Calculations on Ga2CuLiSe3S (Cm, no. 8) with r2SCAN+D3(BJ)-ATM yield an energy relative to the composition-weighted average of LiCuGa2Se4 and LiCuGa2S4 in their I-42m forms of 2.944 meV per atom.